First-principles data

With MACE-MPA-0 (machine-learned potential), we obtain for ordered Sn₀.₅Ge₀.₂Si₀.₃ (space group Imm2, No. 44) a bulk modulus of 55 GPa.
Calculations on Au4Co3 (space group I4/mmm) with PBEsol yield a bulk modulus of 185 GPa.
Calculations on ordered Ba₀.₅Sr₀.₅La₂ZnO₅ (space group I422, No. 97) with PBEsol yield a bulk modulus of 115 GPa.
Calculations on NaCd₂GaSe₄ (space group I4̄, No. 82) with PET-OMat-S (machine-learned potential) yield a bulk modulus of 38 GPa.